Task: estimate the DFT-r2SCAN result for interstitial H paired with Ti substituting for Al in Al in Fm$\bar{3}$m (108-site supercell, 3.42 Å apart, sharing 2 host neighbours, H beside 4 Al).
Answer: minimum H-Al distance 1.80 Å